## orthorhombic lead hexafluorozirconate [#67]
r2SCAN results
mean Bader basin volume (Pb): 20.6 Å³
mean Bader basin volume (Zr): 9.3 Å³
mean Bader basin volume (F): 13.8 Å³

## monoclinic stannic pyrophosphate [#14]
r2SCAN results
nearest neighbours (P–O): 1.50 Å
nearest neighbours (Sn–O): 2.02 Å

## tetragonal SrPdAuSi2 [#119]
r2SCAN results
field gradient Vzz (Sr): -0.51 ×10²¹ V/m²
field gradient's asymmetry (Sr): 0.00
quadrupole coupling size (Sr): 3.77 MHz
highest NQR line (Sr): 0.628 MHz
field gradient Vzz (Pd): 1.92 ×10²¹ V/m²
field gradient's asymmetry (Pd): 0.00

## trigonal Rb2Pt(OH)6 [#147]
r²SCAN+rVV10 results
electron density of states mass: 9.7 m_e
effective density of conduction states at 300 K: 7.6e+20 per cm³
distance to the next conduction band: 0.00 eV
hole mass: 5.1 m_e
hole density of states mass: 11 m_e
effective density of valence states at 300 K: 9.3e+20 per cm³

## orthorhombic ScZrPt2 [#63]
r2SCAN results
reflectance (450 nm): 38 %
reflectance (550 nm): 51 %
reflectance (633 nm): 54 %
reflectance (650 nm): 55 %

## stannite-type CuZn2InS4
r2SCAN results
mean Bader charge (Cu): 0.53 e
mean Bader charge (Zn): 0.95 e
mean Bader charge (In): 1.33 e
mean Bader charge (S): -0.94 e

## monoclinic CuScSnTe3 [#12]
r²SCAN+rVV10 results
volume: 27 Å³/atom

## tetragonal CoPdSn4 [#123]
r2SCAN results
nearest neighbours (Co–Sn): 2.69 Å
nearest neighbours (Pd–Sn): 2.78 Å

## hexagonal YRh6Sb4 [#187]
r2SCAN results
elastic constant (C11): 233 GPa
elastic constant (C12): 139 GPa
elastic constant (C13): 134 GPa
elastic constant (C33): 230 GPa
elastic constant (C44): 52.3 GPa

## rhombohedral KNaSn2F6 [#146]
r2SCAN results
hole mass (in the ab plane): 5.4 m_e
hole mass (along c): 6.8 m_e

## hexagonal Mg3RhAg2In3 [#189]
r2SCAN results
formation energy: -0.3 eV/atom

## orthorhombic RbGdBeSe3 [#63]
r²SCAN+rVV10 results
computed band gap: 2.5 eV

## rhombohedral Y2TeSe [#160]
r²SCAN+rVV10 results
plasma frequency: 1.02 eV
rms Fermi velocity: 3.47 ×10⁵ m/s
resistivity times mean free path: 172 ×10⁻¹⁶ Ω m²
lowest plasma frequency: 0.88 eV
highest plasma frequency: 1.09 eV
resistivity times mean free path along best axis: 156 ×10⁻¹⁶ Ω m²

## TiRh5In4 [P4/mmm]
r2SCAN results
resistivity times mean free path along worst axis: 20.4 ×10⁻¹⁶ Ω m²

## Sc3Ni [Pnma]
r2SCAN results
mean Bader charge (Ni): -2.95 e

## monoclinic Sr2EuI6 [#12]
r²SCAN+rVV10 results
mean electron effective mass: 0.64 m_e